First-principles data

HSE06 on r2SCAN geometries gives an O atom (bonded to 1 In and 2 Ga at 1.82 to 2.05 Å) in low-density a-InGaZnO<sub>4</sub> (ρ = 5.24 g/cm³) (defect-free, quenched sample 5) (remark: such values missed their lab check; a learned potential made the glass) a quadrupole coupling C_Q of ¹⁷O of 5.27 MHz.